Computed values

When hBN with C on B(0,0) N(1,1) and O on N(2,0) and Be on B(2,1) is calculated with ΔSCF with r2SCAN (spin-purified singlet), the zero-phonon energy E_ZPL is 1.749 eV.
When the NV⁻ center in 3C-SiC with three side Ge atoms under (−2, −2, +2)% strain is calculated with ΔSCF r2SCAN, the zero-phonon energy E_ZPL is 1.343 eV.
When OV (q = 0) in 3C-SiC with one back Ge and strain components (+0.5%, +0.5%, 0%) is calculated with VASP (PBE, k-mesh), the zero-phonon energy E_ZPL is 1.001 eV, the Huang–Rhys vibronic coupling parameter S is 1.21 and the τ_rad is 80.8 ns.